Q: What does r2SCAN meta-GGA give for spinel CdIn2O4 in Fd-3m (remark: without LO-TO splitting)?
A: The highest Γ-point phonon frequency is 602 cm^-1.

Task: estimate the r2SCAN meta-GGA result for orthorhombic CuCrHfS4 in Imma (evaluated at temperature T = 600 K).
Answer: percentage ratio of third-order to harmonic forces under classical thermal sampling 26, percent 4-phonon contribution to τ⁻¹ of heat-carrying phonons 14 and 100 × κ_C/(κ_P + κ_C) 7

Q: What does r2SCAN meta-GGA give for triclinic Bi4Ru2O11 in P-1?
A: The single-axis rms displacement u_rms (Bi, 0 K) is 0.032 angstrom, the single-axis rms displacement u_rms (Ru, 0 K) is 0.030 angstrom and the single-axis rms displacement u_rms (O, 0 K) is 0.060 angstrom.

Q: What does r2SCAN meta-GGA give for tetragonal MgCdSi2P4 in I-4 (remark: signs depend on the cell's orientation)?
A: The second-harmonic generation coefficient d14 is 55.4 pm/V and the second-harmonic generation coefficient d31 is 4.00 pm/V.